Simulation summary

Formula; System; Theory; Isotropic ¹³C hyperfine coupling constant [MHz]; Dipolar ¹³C hyperfine coupling constant T (A∥ = a_iso + 2T) [MHz]; Integrated spin magnetization in the atom's Voronoi volume [electrons]
diamond (carbon); H–Mg defect pair (H_i–Mg_C), charge +1, spin 1, about C3v symmetry, nucleus: C with 4 C at 1.52 to 1.55 Å, 2.28 Å from the atom with the most spin, mean of 6 alike; PBEsol on HSE06 geometries; 11.3; 2.63; 0.039